Computed values

- (0001) face of low quartz (SiO2), initially adsorbate-free and closed by Si–O–Si linkages, with HBr adsorbed to an areal density of 0.7 nm⁻², 1.44 nm² slab cell: HSE06//r²SCAN+rVV10 (remark: a rebuilt layer, which a real surface needn't reach) change in vacuum level on surface modification, aligned to the potential in the slab interior -0.17 eV